1. amorphous In-Ga-Zn oxide (In:Ga:Zn = 5:1:3), In atom (bonded to 5 O; 2.51 Å from the defect) at two interstitial H from a split H2 (charge 0; as one H on metal and a hydroxyl; the metals nearest to either H are Zn at 1.7 Å, Zn at 2.0 Å, In at 2.5 Å, In at 2.6 Å and In at 2.6 Å): DFT-r2SCAN (remark: not checked against measurements; a learned potential made the glass; with the core hole its sign may differ) In 1s binding energy shift in the initial-state approximation, relative to the In mean in the pristine film -0.05 eV, defect-induced initial-state shift in the In 1s binding energy of the same atom 0.12 eV
2. Cu substituting for Si at the coincidence interface of tetragonal MoSi2(110) with N-terminated TiN(111), most stable site, one solute atom per 0.71 nm², matched at 4:9 surface cells, rotated by 0.1°, TiN strained by 0.9% and 0.6%: DFT-r2SCAN (remark: an idealized interface, with no sites tried inside the TiN) r_min(Cu–N) measured from the solute 2.00 angstrom, r_min(Cu–Si) measured from the solute 2.26 angstrom, r_min(Cu–Mo) measured from the solute 2.60 angstrom, r_min(Cu–Ti) measured from the solute 2.73 angstrom, Bader partial charge of the Cu impurity atom 0.18 e, Cu solute Voronoi volume 12.8 Å3
3. monoclinic ZrO2 (space group P21/c), Ca on Zr's site next to Cl on O's site, in its lowest form at each charge: DFT-r2SCAN (remark: not checked against measurements) Ω_rel for q = -2 with EF at the valence-band maximum 13.3 Å3, charge-state -2 relaxation volume, Fermi level pinned to the conduction band edge 13.1 Å3
4. Mo3Si (space group Pm-3n), Br trapped at a vacancy of Mo, Br next to 6 Mo and 3 Si, including the vacancy's formation, Br taken from HBr with release of H2, removed Mo referred to the pure element: DFT-r2SCAN (remark: not checked against measurements) solution energy E_sol excluding zero-point energy 5.59 eV, solution energy E_sol including zero-point energy 5.60 eV
5. a-Ga-Zn-O (cation ratio Ga:Zn = 5:1), Ga atom (bonded to 4 O; 2.79 Å from the defect) at an O vacancy holding two H (charge +2; as one H on metal and a hydroxyl; the missing O was bonded to 3 Ga; nearest metals Ga at 1.9 Å, Ga at 2.0 Å, Ga at 2.1 Å, Zn at 3.0 Å and Ga at 3.1 Å): DFT-r2SCAN (remark: not checked against measurements; a learned potential made the glass; without the cell's charged background, about 0.2 eV higher per unit of positive charge; with the core hole its sign may differ) Ga 1s binding energy shift in the initial-state approximation, relative to the Ga mean in the pristine film 0.20 eV, defect-induced initial-state shift in the Ga 1s binding energy of the same atom 0.15 eV
6. SiHCl3(ads) → SiCl3(ads) + H(ads) on Si-terminated NiSi2(111), CH2CHCH2-precovered at 5.2 nm⁻², surface cell area 1.15 nm²: harmonic transition-state theory on r²SCAN+rVV10//rev-vdW-DF2 (remark: the same calculation in rev-vdW-DF2 missed its lab check on clean surfaces' barriers; the layer has a lower arrangement that the search missed; the surface itself rearranges; the search may have missed a lower arrangement of the layer; no saddle was found on the path; may be too fast, as any rise to the separated fragments isn't counted) log10(sr) at 300 °C, with sr the reactive sticking coefficient without blocking by the layer -7.3
7. alpha-Al2O3 (space group R-3c), substitutional Ni on the Al site (Ni(Al)), spin-polarized, total moment 2 μB at charge state -1 and 1 μB at charge state -2: DFT-HSE06 (remark: such energies were too low in their lab check) E_opt (vertical), electron photoionization to the conduction band from charge -2 2.59 eV, classical (Franck-Condon) emission energy for radiative hole capture at charge -2 5.53 eV
8. SiO2 on the polar faces of Al0.25Ga0.75N, N atom (bonded to 1 Si at 1.78 Å, 1 Al at 1.99 Å and 2 Ga at 2.01 to 2.02 Å; bonded to the added Si; 1.3 Å into the Al0.25Ga0.75N from the interface at the metal face (0001) of Al0.25Ga0.75N) at a Ga dangling bond (backed by three N) with Si in place of the Ga (charge +1; spin moment 1 μB; 0.8 Å into the Al0.25Ga0.75N from the interface at the metal face (0001) of Al0.25Ga0.75N) in a stack: HSE06 ΔSCF (remark: atoms' shifts narrowly missed their lab check; one small model of the interface; the mean of any spin-split line) N 1s CLS vs. the same atom with the defect absent 1.16 eV
9. gas-phase adduct of Sn(CH3)(OH)3 with H2O preceding protonolysis to Sn(OH)4 and CH4, total electron spin 0: PBE0-D3(BJ)//ωB97X-D3(BJ) (remark: not checked against measurements) enthalpy at 298 K with respect to the infinitely separated reactants -37.6 kJ/mol
10. a-In-Zn-O (cation ratio In:Zn = 1:3), O atom (bonded to 3 Zn; to 4 Zn without the defect; 2.90 Å from the defect) at an O vacancy with one H 3.4 Å away (charge -1; as H on metal; the missing O was bonded to 4 Zn; the metals nearest to the vacant site are In at 1.8 Å, Zn at 1.9 Å, Zn at 1.9 Å, Zn at 2.7 Å and Zn at 3.1 Å): LAK on r²SCAN geometries (remark: such values missed their lab check; a learned potential made the glass; it may ionize in a larger cell; metals trap two of the electrons, and in HSE06 such forms are almost never as stable as charge +1) nuclear quadrupole coupling constant C_Q of ¹⁷O 4.02 MHz
11. wurtzite GaN (space group P63mc), In on Ga's site next to Zn on Ga's site, net spin 1 μB at charge 0 and 0 μB at charge -1: DFT-HSE06 (remark: such energies were too low in their lab check) photon energy of vertical emission on electron capture at charge 0, if radiative 2.37 eV, vertical excitation energy from the VBM to the defect level, initial charge state 0 0.84 eV
12. Ti(NMe2)4 adsorbed on Si(111), with one Cl on each top Si atom, molecularly adsorbed at 0.87 per nm²: r²SCAN+rVV10 (remark: not checked against measurements; the gap nearly closes, so it's sensitive to the cell and method) E_ads (negative for stable adsorption) -0.56 eV
13. aqueous complex formation ([Ba(H2O)9]^2+ + HPO4^2- = [Ba(HPO4)(H2O)7] + 2 H2O), ligand, in any protonation state: phosphate: r²SCAN-D4/SMD//B3LYP-D4 with no outer waters (remark: the same calculation in ωB97M-V/SMD missed its lab check; the method's mean absolute error on like measurements is 10.1 log units) log K for binding at 25 °C 9.2
14. O-doped ML MoS2, 2.9 nm⁻² of O on S sites, recoil ejection of Mo from the surface, θ = 0° kick along the outward normal to Mo, 19.8 eV, anchored by 4 Mo-S and 2 Mo-O bonds, 1.66 Å below the highest atom, 1.40 nm² cell, 0 K, single trajectory: r²SCAN molecular dynamics Mo restoring force (t = 8.64 fs) 10.58 eV/Å, Mo restoring force (t = 18.78 fs) 5.70 eV/Å, Mo restoring force (t = 28.39 fs) 1.40 eV/Å, Mo restoring force (t = 40.42 fs) 2.13 eV/Å, Mo restoring force (t = 53.16 fs) 3.60 eV/Å, Mo restoring force (t = 64.91 fs) 4.61 eV/Å
15. hydroxylated (0001) surface of hexagonal La2O3 with 10.0 OH groups per square nanometer, band of the bend of OH bonded to three La (the 4th highest in wavenumber of 4 such; one mode per cell) at the reacting site before the step O-H* + HfCl4 → O-HfCl3* + HCl, cell area 1.2 nm²: DFT-PBEsol (remark: not checked against measurements; one of several forms of this termination; rough, from few k-points) IIR per cell (in-plane, x + y) 1.0 km/mol
16. BN (space group F-43m), antisite N on the B sublattice (N(B)), spin-polarized, total moment 0 μB at charge state 0 and 1 μB at charge state -1: DFT-HSE06 acceptor ionization energy (-/0) 4.79 eV, (-/0) level's depth below the conduction band minimum 0.99 eV